Simulation summary

Within WC, the tetragonal K2MgGeS4(100) surface (space group No. 121) (7.6 Å thin film) is found to have a calculated band gap of 2.90 eV. Within HSE06, a neutral Bi vacancy in BiTeS2O (space group P4/nmm) (40-atom cell) is found to have a density of states within about 0.4 eV of the Fermi level of 0.217 states/eV per atom.